Q: What does HSE06-D3(BJ)//r2SCAN+rVV10 give for the reaction Hf(C2H5)3* + F* + Zn(C2H5)2(g) → Hf(C2H5)4* + ZnF(C2H5)(g) at a top Hf atom (originally bonded to 5 F and 1 O) on amorphous HfO2 with 6.7 F per nm² (1.19 nm² cell) (remark: not checked against measurements; a state may be metastable; one patch of a glass that a learned potential made; the surface is metastable, as it has a lower form)?
A: The reaction energy of the ligand's uptake is 1.98 eV.

Task: estimate the r2SCAN+rVV10 result for the reaction Al* + F* + Hacnac(g) → Al(acnac)* + HF(g) (acnac = 4-iminopent-2-en-2-olate) at a top Al atom (originally bonded to 3 O and 3 F) on fluorinated α-Al2O3(0001) with 15.3 F/nm² (1.37 nm² cell) (remark: not checked against measurements).
Answer: reaction energy of the ligand's uptake 1.62 eV